crystal & space group & system & method & remark & result \\
\hline
UO3 & Pm-3m & self-trapped hole & DFT-r2SCAN & The perfect crystal gains by a distortion that a defect or a carrier set off in another calculation, so it is probably unstable at 0 K, and these numbers are for the undistorted form; no self-trapped carrier was found & polaron binding energy 0.00 eV \\
zinc-blende aluminum arsenide & F-43m, No. 216 & Si incorporated on the Al sublattice paired with Si incorporated on the Al sublattice & DFT-HSE06 & shallow levels aren't counted & highest stable charge state 2 e; min. stable charge state 0 e \\
c-boron arsenide & - & As on the B site & DFT-HSE06 & shallow levels aren't counted & highest stable charge state 2 e; min. stable charge state 0 e \\
YAgZrS4 & Imma, No. 74 & (001) surface plane, Zr2S4-terminated, with Ag beneath, from the bulk band edges & DFT-HSE06 & - & VBM depth below vacuum 6.24 eV \\
monoclinic hafnium oxide & P21/c, No. 14 & Ba incorporated on the Hf sublattice paired with Sc incorporated on the Hf sublattice & PBE0 & the host may rearrange around Ba_Hf–Sc_Hf(-1) & E(−/3−) - E_VBM 2.49 eV \\
Zr0.75Hf0.25CuSi2 & P4/nmm & random alloy & DFT-r2SCAN & - & ΔE_mix 0.2 meV/atom; interaction parameter of mixing Ω_mix 0.005 eV per shared site; ρ 6.29 g cm⁻³; (V − V_Vegard)/V_Vegard -0.1 % \\
Pt2ZrGa & Cmcm, No. 63 & single silicon impurity atom & DFT-r2SCAN & it replaces Ga; with a chemical potential of -0.72 eV for the replaced atom & enthalpy of dissolution of the solute from its elemental form -1.02 eV \\
Sr3NiScO6 & C2/c, No. 15 & (010) surface plane, terminated by 2 Sr, with 2 O beneath & r2SCAN+U & - & sphere-integrated magnetisation of the outermost nickel atoms 1.01 μB \\